DFT results

compound  symmetry  system  theory  remark  result
Ni2AgZn  P4/mmm  P = 6 GPa  r2SCAN  doubtful: two programs disagree under PBEsol  unit-cell parameter a 2.810 Å
W2GeP  Cmm2  -  r2SCAN  -  unit-cell parameter a 4.513 Å; cell length b 4.519 Å; c 5.703 Å; density 13.46 g/cm^3; nearest-neighbor distance averaged over all atoms 2.531 Å; mean Ge–neighbor distance (14 nearest neighbors) 2.842 Å
Y2HfTi3Ir4  C222  [100] axis strained uniaxially by +0.8%  r2SCAN  -  unit-cell parameter a 6.105 Å; cell length b 10.75 Å; c 6.056 Å; density 10.60 g/cm^3; nearest-neighbor distance averaged over all atoms 2.683 Å; d_min(Hf–first shell) 2.616 Å
GeNb2GaSb2  P-4m2  -  r2SCAN  -  unit-cell parameter a 3.712 Å; c 8.333 Å; density 8.270 g/cm^3; nearest-neighbor distance averaged over all atoms 2.756 Å; mean Ga–neighbor distance (8 nearest neighbors) 2.704 Å
Mg6S5Se  C2/m  -  r2SCAN  -  unit-cell parameter a 6.430 Å; cell length b 11.14 Å; c 6.428 Å; density 2.947 g/cm^3; nearest-neighbor distance averaged over all atoms 2.587 Å; conventional unit cell angle β 109.5 degrees
ScInSb2S6  R3m  -  r²SCAN+rVV10  -  unit-cell parameter a 3.820 Å; c 55.00 Å; density 4.270 g/cm^3; nearest-neighbor distance averaged over all atoms 2.622 Å; d_min(Sc–first shell) 2.491 Å; d_max from Sc to its first coordination shell 2.770 Å
Li4ZnN2  R-3m  -  r2SCAN  -  unit-cell parameter a 3.601 Å; c 19.08 Å; density 2.817 g/cm^3; nearest-neighbor distance averaged over all atoms 1.958 Å
Mg2CdZnSe2S2  C2  -  r2SCAN  -  unit-cell parameter a 12.80 Å; cell length b 5.809 Å; c 5.805 Å; density 3.857 g/cm^3; nearest-neighbor distance averaged over all atoms 2.429 Å; conventional unit cell angle β 116.5 degrees